Simulation summary

At the optB88-vdW//rev-vdW-DF2 level, the reaction CCCC* → 2 C2* on Si-terminated NiSi2(111) (remark: the same calculation in rev-vdW-DF2 missed its lab check; the surface itself rearranges) shows an energy barrier for the surface reaction from the adsorbed initial state of 0.73 eV.